formula	space group	system	theory	wavenumber of the lowest-lying optical phonon at the Brillouin zone centre (negative if imaginary) [1/cm]
NbRuCoAl	P4mm	biaxially strained by -2.4% in the (001) plane, cell otherwise fixed	DFT (PBEsol)	178.8
SnGe2C	P-6m2	-	PET-OMAD-S (machine-learned potential)	49.07
B2 CoFe	Pm-3m	-1% uniaxial strain along [110]	MEAM (force field)	283.1
BaSnN3	Pm-3m	under 6 GPa pressure	PET-MAD-S 1.6 (machine-learned potential)	135.8